Crystal; System; Theory; Remark; Result
the aqueous cleavage of the Si-N bond of Si(OH)3-NHSiH3 (a cluster model of silicon nitride) by OH⁻; 2 further explicit waters, etchant at 1 mol/L, associative path; ωB97M-V/SMD//B3LYP-D4; this method missed its lab check; "Gibbs free energy of the reactant complex relative to the separated reactants at 25 °C -19.3 kJ mol⁻¹; ΔG_TS1 relative to the sum of the isolated reactants (Si–O bond making, T = 25 °C) 30.7 kJ mol⁻¹; Gibbs free energy of the first intermediate (adduct) relative to the separated reactants at 25 °C 0.9 kJ mol⁻¹; ΔG‡(TS2, H transfer) measured from the separated reactants at 25 °C 34.1 kJ mol⁻¹; ΔG(separated reactants → adduct Int2) at 25 °C 30.0 kJ mol⁻¹; ΔG of the product complex vs. separated reactants (25 °C) -45.3 kJ mol⁻¹"
Si-O scission by HF2⁻(aq) in Si(OH)3-OGa(OH)2(H2O) (Ga silicate cluster); plus 3 explicit H2O, etchant conc. 1 M, proceeding associatively; ωB97M-V/SMD//B3LYP-D4; "this method missed its lab check; includes the metal's uptake of water; the metal may hold too few waters; forms with a further bridge, which can be much lower, were left out"; Gibbs free energy of the reactant complex relative to the separated reactants at 25 °C -15.0 kJ mol⁻¹
Si-O bond breaking by H3PO4(aq) in SiO2 modeled as a SiF3-OSi(OH)3 cluster; plus 6 explicit H2O, etchant conc. 1 M, proceeding associatively; PBE0-D3(BJ)/SMD//B3LYP-D4; this method missed its lab check; "Gibbs free energy of the reactant complex relative to the separated reactants at 25 °C 17.8 kJ mol⁻¹; Gibbs free energy of the first intermediate (adduct) relative to the separated reactants at 25 °C 8.3 kJ mol⁻¹; ΔG‡(TS2) with respect to the separated reactants for Si–O bond formation at 25 °C 28.7 kJ mol⁻¹; ΔG(separated reactants → adduct Int2) at 25 °C 13.4 kJ mol⁻¹; Gibbs free energy of TS3 (H transfer) relative to the separated reactants at 25 °C 31.0 kJ mol⁻¹; G_rel of the 3rd intermediate (adduct, T = 25 °C, zero at isolated reactants) 24.1 kJ mol⁻¹"
aqueous oxidation of the Ge-Ge bond of Ge(OGeH3)(GeH3)2-GeH3 (a cluster model of germanium under its native oxide) by HO2⁻; stepwise oxidative pathway, 1 M etchant, 3 added explicit waters; ωB97M-V/C-PCM//B3LYP-D4; this method missed its lab check; "Gibbs free energy of the reactant complex relative to the separated reactants at 25 °C 29.3 kJ mol⁻¹; ΔG of the adduct intermediate with respect to the separate reactants at 25 °C 12.3 kJ mol⁻¹; ΔG(TS2) vs. separated reactants (Ge–O forming, Ge–Ge and O–O breaking, 25 °C) 70.9 kJ mol⁻¹; ΔG of the product complex vs. separated reactants (25 °C) -343.2 kJ mol⁻¹"
Ge-Si bond oxidation in an aqueous medium with H2SO5 as the oxidizing agent (SiGe represented by a GeH(SiH3)2-SiH3 cluster); 3 additional explicit water molecules, 1 M preassociated etchant, single-step oxidation; LC-ωPBE-D3(BJ)/SMD//B3LYP-D4; this method missed its lab check; "Gibbs free energy of the reactant complex relative to the separated reactants at 25 °C 35.1 kJ mol⁻¹; GTS − G_reactants (separated reactants) for forming Ge-O and Si-O, breaking Ge-Si and O-O and transferring H, at 25 °C 151.2 kJ mol⁻¹; ΔG of the product complex vs. separated reactants (25 °C) -411.6 kJ mol⁻¹"
aqueous cleavage of the Si-O bond of Si-OH at a bridgehead of the cage Si(OSiH2O)3SiH (a cluster model of SiO2) by H3PO4; plus 3 explicit H2O, etchant conc. 1 M, proceeding associatively; ωB97M-V/SMD//B3LYP-D4; this method missed its lab check; "Gibbs free energy of the reactant complex relative to the separated reactants at 25 °C 24.2 kJ mol⁻¹; ΔG_TS1 relative to the sum of the isolated reactants (Si–O bond making, T = 25 °C) 60.2 kJ mol⁻¹; Gibbs free energy of the first intermediate (adduct) relative to the separated reactants at 25 °C 52.2 kJ mol⁻¹; ΔG(separated reactants → adduct Int2) at 25 °C 61.2 kJ mol⁻¹; Gibbs free energy change from the isolated reactants to transition state 3 (silicon–oxygen bond scission) at 25 °C 63.2 kJ mol⁻¹; ΔG of the product complex vs. separated reactants (25 °C) 19.0 kJ mol⁻¹"
aqueous-phase scission of the tin–oxygen bond in Sn(OH)3-OSn(OH)3 (a molecular model for SnO2) by the OH⁻ ion; reactants plus 3 explicit H2O, etchant conc. 1 M, hydrolysis route; ωB97M-V/C-PCM//B3LYP-D4; "this method missed its lab check; includes the metal's uptake of water; the metal may hold too few waters; forms with a further bridge, which can be much lower, were left out"; "Gibbs free energy of the reactant complex relative to the separated reactants at 25 °C -170.2 kJ mol⁻¹; activation free energy ΔG‡ for breaking the Sn-O bond at 25 °C (referenced to infinitely separated reactants) -124.6 kJ mol⁻¹; ΔG of the product complex vs. separated reactants (25 °C) -123.3 kJ mol⁻¹"
H3PO4-induced splitting of the Si–N bond in a water-solvated silicon nitride cluster (SiF3-N(SiH3)2); plus 6 explicit H2O, etchant conc. 1 M, proceeding associatively; ωB97M-V/C-PCM//B3LYP-D4; this method missed its lab check; "Gibbs free energy of the reactant complex relative to the separated reactants at 25 °C 38.8 kJ mol⁻¹; Gibbs energy of activation for TS1 measured from the separated reactants (Si-O formation and H transfer, 25 °C) 42.3 kJ mol⁻¹; Gibbs free energy of the first intermediate (adduct) relative to the separated reactants at 25 °C 28.2 kJ mol⁻¹; ΔG‡(TS2, H transfer) measured from the separated reactants at 25 °C 48.7 kJ mol⁻¹; ΔG(separated reactants → adduct Int2) at 25 °C 21.8 kJ mol⁻¹; Gibbs free energy change from the isolated reactants to transition state 3 (silicon–nitrogen bond scission) at 25 °C 50.8 kJ mol⁻¹"